Computed values

v2-sregTM gives NiAs-type ScTe ([1-100] axis strained by +2%, remaining dimensions unchanged) (remark: doubtful) a ⟨vF⟩ of 2.791 10⁵ m/s.